* amorphous form of InGaZnO4, O atom (bonded to 2 Ga and 1 Zn; 3.14 Å from the defect) at an O vacancy holding one H (charge +1; as H on metal; the missing O was bonded to 1 Ga and 2 Zn; nearest metals Zn at 1.8 Å, Zn at 2.6 Å, Ga at 3.5 Å, Zn at 3.6 Å and Zn at 3.6 Å): HSE06 on r2SCAN geometries (remark: such values missed their lab check; a learned potential made the glass; includes a lasting rearrangement of the glass) ¹⁷O NMR quadrupolar coupling parameter C_Q 4.80 MHz
* fluorinated monoclinic HfO2(-111), with 18.3 F per nm², ligand transfer F* + SiCl4 → Cl* + SiFCl3, which hands Cl to a top Hf atom (originally bonded to 5 F and 3 O), 1.31 nm² cell: r2SCAN+rVV10 (remark: the starting site has a lower form; the surface is metastable, as it has a lower form) r(Cl-Hf) at the TS, bond formed 2.70 Å, r(Si-F) at the TS, bond formed 1.76 Å, Si-Cl separation at the saddle point (bond broken in the reaction) 2.38 Å, F-Hf separation at the saddle point (bond broken in the reaction) 2.15 Å, minimum possible magnitude of the TS imaginary frequency 46 cm^-1
* rhenium atom replacing titanium in a free-standing TiS3 monolayer: dielectric-dependent range-separated hybrid r2SCAN lowest-energy charge state for a mid-gap Fermi level 1 e, stable charge state, max. 1 e, most negative thermodynamically stable charge 0.00 e
* amorphous Al2O3 with 7.2 F atoms/nm², surface Al atom (bonded to 4 O; 2.9 Å below the surface's top heavy atom; one of 2 alike): PBEsol ΔSCF on r2SCAN+rVV10 geometries (remark: its lab check passed, but had no case like this; one small patch, and a learned potential made the glass; the surface is metastable, as it has a lower form) EB(Al 2p3/2) − EB(substrate Al 2p3/2) -0.61 eV
* amorphous Si3N4 with 4.3 NH2 and 4.3 NH per nm², reaction Ru(tmm)(CO)3 → Ru(tmm)(CO)2* + CO (Ru(tmm)(CO)3 = tricarbonyl(trimethylenemethane)ruthenium) at a full inhibitor layer of CF3COOH (bound by CF3COOH + NH2* → C2O2F3* + NH3; 3.4 per nm²), 1.16 nm² cell: r2SCAN+rVV10 (remark: one patch of a glass that a learned potential made; the slab has a lower form) dTS(Ru–N), reacting atoms 2.88 Å, dTS(Ru–C), reacting atoms 2.91 Å
* Si, H_i–Pt_Si pair, q = +1: DFT (r2SCAN) (remark: such values missed their lab check; one k-point can split like atoms by about 0.3 eV; the frozen core may make Si's shifts 10 to 20% too large) initial-state Si 2p core-level binding energy shift relative to the pristine crystal for an atom 1.9 Å from the defect center 0.75 eV, ΔEB(Si 2p) relative to the perfect crystal (initial state, mean of 2 atoms 2.4 Å from the defect centre) 0.71 eV, ΔEB(Si 2p) relative to the perfect crystal (initial state, mean of 2 atoms 3.2 Å from the defect centre) 0.14 eV, ΔEB(Si 2p) relative to the perfect crystal (initial state, mean of 2 atoms 3.4 Å from the defect centre) 0.29 eV, ΔEB(Si 2p) relative to the perfect crystal (initial state, mean of 2 atoms 3.6 Å from the defect centre) 0.37 eV, ΔEB(Si 2p) relative to the perfect crystal (initial state, mean of 2 atoms 3.8 Å from the defect centre) 0.24 eV
* amorphous SiO2 with 4.1 OH per 100 Å² of surface, reaction MoF6 → MoF5* + F* at a full inhibitor layer of trimethoxy(propyl)silane (bound by Si(nPr)(OMe)3 + H* → SiC5H13O2* + CH4O; 2.8 per nm²), surface cell area 1.45 nm²: r2SCAN+rVV10 (remark: not checked against measurements; an inhibitor lifts off the surface, over an unknown barrier; an unconfirmed saddle; includes a rearrangement of the surface; one patch of a glass that a learned potential made; the slab has a lower form) transition-state energy relative to the separated reactants 1.02 eV, activation barrier from the adsorbed state 1.35 eV
* unsupported (10-10) nanosheet of 6 cation layers taken from the wurtzite polymorph of ZnO (P6_3mc), 2×1 slab model with a 34 Å² cross section, 1 NH3 added to each of its two faces: one-shot HSE06 on r2SCAN+rVV10 orbitals and geometries (remark: not checked against measurements; sensitive to the arrangement of H) ionisation energy change ΔIE from the bare film (bulk band-edge reference, two-face average) -2.19 eV
* clean Mo(110), surface Mo atom (bonded to 10 Mo, and to As of the adsorbate; 0.1 Å above the adsorbate-free surface's top heavy atom) beside intact adsorbed AsH3, 0.89 nm⁻² coverage: r2SCAN on r2SCAN+rVV10 geometries (remark: at best metastable, as a reacted form is lower) ground-state Bader charge of Mo 0.04 e, QTAIM charge of Mo in the presence of the core hole, including the hole's charge -0.42 e
* Si-terminated C54-TiSi2(111) with an adlayer of N(CH3)2, supercell area of 1.36 nm²: rev-vdW-DF2 Φ at 3.7 adsorbates per nm² 3.29 eV, layer-averaged Bader charge of the adsorbates at a surface density of 3.7 nm⁻² -0.77 e, Φ at 5.1 adsorbates per nm² 3.27 eV, layer-averaged Bader charge of the adsorbates at a surface density of 5.1 nm⁻² -0.76 e
* Al0.75Sc0.25N, layered hexagonal, buckling suppressed by constraint, Gd dopant on 4.17% of cation sites, zero stress, one Al34Sc12Gd2N48 special quasirandom structure (SQS): r2SCAN+rVV10 effective coordination number around N 4.4, mean bond length around N 2.006 Å
* zinc-blende SiGe (F-43m), interstitial Fe, an ordered alloy, charge 0, spin 1, about Td symmetry, nucleus: Si with 4 Ge at 2.40 to 2.42 Å and 1 Fe at 2.42 Å, 2.42 Å from the atom with the most spin, mean of 4 alike: DD-PBE0 on HSE06 geometries (remark: the isotropic part lacks core polarization) isotropic hyperfine interaction with the ²⁹Si nucleus 4.80 MHz, anisotropic ²⁹Si hyperfine constant b (A∥ = a + 2b) 1.69 MHz
* CH3 adsorbate layer on the Al-terminated (110) surface of γ-TiAl, supercell area of 1.37 nm²: rev-vdW-DF2 (remark: not checked against measurements; the surface itself rearranges; at best metastable in rev-vdW-DF2) mean energy of adsorption per adsorbed species at 8.8 nm⁻² (more negative = stronger binding, zero = unbound) -1.92 eV, mean energy of adsorption per adsorbed species at 11.7 nm⁻² (more negative = stronger binding, zero = unbound) -1.81 eV, mean energy of adsorption per adsorbed species at 14.6 nm⁻² (more negative = stronger binding, zero = unbound) -1.39 eV
* decomposition of adsorbed CHCHCC to adsorbed C2H2 and adsorbed C2 on Al/Ir-terminated IrAl(110): rev-vdW-DF2 carbon–carbon distance in the transition structure (bond being broken) 1.97 Å, magnitude of the TS imaginary frequency with the slab atoms held fixed 413 cm^-1, net QTAIM charge on the adsorbate in the transition state -1.60 e, ZPE correction to the forward barrier -0.07 eV
* H⁻ + SnBr2⁺ ion-pair channel of gas-phase SnHBr2 under electron impact: B2GP-PLYP-D3(BJ)//ωB97X-D3(BJ) (remark: not checked against measurements) minimum energy thermochemically required for the reaction at 0 K 9.92 eV
* single gas-phase pair of neutral Cl and Xe atoms, lowest-energy electronic solution found, vs. two non-interacting atoms: scalar-relativistic MP2 (remark: not checked against measurements) E_int at R = 2.6 Å 0.260 eV, E_int at R = 2.8 Å 0.078 eV
* zinc blende GaN doped with 25% Sb on the cation sites, zero stress, one Ga36Sb12N48 special quasirandom structure (SQS): r2SCAN+rVV10 (remark: not checked against measurements) ΔE relative to wurtzite 33.8 meV per formula unit
* a Si dangling bond (backed by three O) near the interface of SiO2 on Si0.75Ge0.25(001) strained to Si, 3.6 Å into the amorphous SiO2 from interface 2, total charge 0, reaction: Si• + HF → Si-F + H: r2SCAN + transition-state theory with a kT/h prefactor (remark: one path at one site in one model; the released atom ends up bonded, not free; not checked against measurements) log10(kf/s⁻¹) with zero-point energy correction at 125 °C 2.6, log10(kf/s⁻¹) with zero-point energy correction at 400 °C 7.0
* H⁻ + ZnH⁺ ion-pair channel of gas-phase ZnH2 under electron impact: PBE0-D3(BJ)//ωB97X-D3(BJ) (remark: not checked against measurements) minimum energy thermochemically required for the reaction at 0 K 10.55 eV
* HfZrO4 (Pc), C_O defect, polar orthorhombic phase, Hf and Zr in alternate (001) planes, charge -2, at a 4-fold site of O, C1 symmetry, local vibrational mode: the only one: RPBE at r2SCAN's lattice (remark: its lab check passed, but had no case like this) harmonic vibrational frequency 842 cm^-1
* CaF2-type CoSi2, Zr_Co defect: DFT-PBEsol (remark: not checked against measurements) V_rel 16.3 Å³, biaxial strain coefficient of the defect formation energy ((001) plane, tensile positive), lowest value over all orientations -458 meV/%, maximum dE_f/dε over defect orientations for biaxial tensile strain in the (001) plane -2 meV/%, strain derivative of the defect formation energy for uniaxial stress along [100] (tensile strain positive), minimum over defect orientations -142 meV/%, dE_f/dε for uniaxial stress ∥ [100] (ε > 0 in tension, max. over orientations) 141 meV/%
* single gas-phase pair of neutral Sc and Cs atoms, lowest electronic state found, head-on collision, vs. center-of-mass energy: scalar-relativistic MP2 (remark: not checked against measurements) r_min at 1 eV 2.699 Å, r_min at 3 eV 2.218 Å, r_min at 10 eV 1.848 Å, r_min at 30 eV 1.521 Å, r_min at 100 eV 1.171 Å, r_min at 300 eV 0.882 Å
* reaction of [Pt(H2O)4]²⁺ with C3H4N2 in water to give [Pt(C3H4N2)(H2O)3]²⁺ and H2O, ligand, in any protonation state: imidazole: DLPNO-CCSD(T)/CBS//B3LYP-D4 plus ωB97M-V/SMD solvation with no outer waters (remark: the same calculation in ωB97M-V/SMD missed its lab check; the method's mean absolute error on like measurements is 9.5 log units) log10 of the complex formation constant at 25 °C 16.6
* CuAl2 (I4/mcm), unsupported 0.8-nm-thick nanosheet with (100) faces, made, [010] transport at 300 K, 8-atomic-layer slab with two Al-terminated surfaces, each cleaved 1.09 Å above the underlying Al layer: DFT (r2SCAN) (remark: not checked against measurements) ballistic electrical conductance per unit width with a rigid -0.2 eV shift of the Fermi level 8.04 G₀/nm, ballistic electrical conductance per unit width with a rigid -0.1 eV shift of the Fermi level 7.75 G₀/nm, ballistic electrical conductance per unit width with a rigid +0.1 eV shift of the Fermi level 7.64 G₀/nm, ballistic electrical conductance per unit width with a rigid +0.2 eV shift of the Fermi level 8.32 G₀/nm
* clean Pt(111), reaction MoO2Br2 → MoO2Br* + Br*, surface cell area 1.07 nm²: optB88-vdW//r2SCAN+rVV10 (remark: r2SCAN+rVV10 missed its lab check on barriers; its electronic state is in doubt; the adsorbed molecule has a nearly broken bond) activation barrier from the adsorbed state 0.79 eV
* clean Cu(111), reaction TaCl5 → TaCl4* + Cl* at a full inhibitor layer of butanethiol (bound by BuSH → C4H9S* + ½ H2; 6.1 per nm²), less one molecule per cell,, surface cell area 1.48 nm²: optB88-vdW//r2SCAN+rVV10 (remark: not checked against measurements) transition-state energy relative to the separated reactants 0.35 eV, activation barrier from the adsorbed state 1.25 eV, inhibitor-induced shift in transition-state energy (inhibited minus uninhibited surface, each at its best site) 1.12 eV, reaction energy with the products still adsorbed, referenced to the separated reactants 0.20 eV
* gaseous Ag(O2CH)⁻, doublet, anion of: (formato)silver: ωB97X-D3(BJ) shortest central atom–ligand distance d(Ag–O) 2.534 Å, longest Ag(center)–O(ligand) distance 2.569 Å, O-Ag-O bond angle 52 degrees
* splitting of a free TeO2(OH) molecule into neutral TeO(OH) and O fragments: B2GP-PLYP-D3(BJ)//ωB97X-D3(BJ) (remark: not checked against measurements) 0 K bond dissociation energy 2.40 eV
* F on O's site in amorphous In-Zn oxide (In:Zn = 2:1), at an O site originally bonded to Zn at 1.90 Å, In at 2.05 Å, In at 2.08 Å: HISS (remark: a learned potential made the glass; not checked against measurements; one site in one model; the ion has left its site, so it's more like an interstitial near a neutral vacancy; includes a lasting rearrangement of the glass) Ec − ε(+/-) -0.58 eV
* Ir (Fm-3m), Al substituting for Ir at the unstable stacking fault for 1/6[11-2] slip on (111): RPBE on r2SCAN geometries (remark: not checked against measurements) ΔE_seg (site adjacent to the fault plane, nearest position, negative = segregation favored) -0.088 eV, E_seg at the most stable site near the fault, negative for binding -0.083 eV
* H-covered Si(001)-2×1, with one C atom in the nearest like top site that isn't bonded to the site, reaction H* + H* → H2(g) (recombinative desorption) at neighbouring atoms of two dimers in one row (Si-H and Si-H), 2.36 nm² cell: r2SCAN+rVV10 (remark: this method missed its lab check on barriers) forward reaction barrier, Ea,fwd 2.34 eV, reverse barrier height with respect to the products in their adsorbed state 0.11 eV, overall kinetic barrier for reaction and desorption (largest cumulative climb between any state and a later one) 2.34 eV
* fragmentation of adsorbed SiI3CH3 into CH3 and SiI3 adspecies on Si-terminated t-MoSi2(112): harmonic transition-state theory on RPBE//rev-vdW-DF2 (remark: the surface itself rearranges; only an estimate, as no saddle converged; further bonds break past the saddle; the reactant is unbound in this method, so this means little) base-10 logarithm of the forward reaction rate constant in s⁻¹ at 200 °C 5.5, base-10 logarithm of the forward reaction rate constant in s⁻¹ at 300 °C 6.8, base-10 logarithm of the forward reaction rate constant in s⁻¹ at 400 °C 7.7